DFT results

monoclinic ScAl₇N₈ [Cm], niobium at the scandium position, alloy with ordered site occupancies; DD-RSH-CAM; r_min(Nb–N), charge state q = +2: 1.92 angstrom; Nb dopant offset from the lattice site at q = +2: 0.01 angstrom; r_min(Nb–N), charge state q = +1: 1.95 angstrom; Nb dopant offset from the lattice site at q = +1: 0.09 angstrom; r_min(Nb–N), charge state q = 0: 2.03 angstrom; Nb dopant offset from the lattice site at q = 0: 0.20 angstrom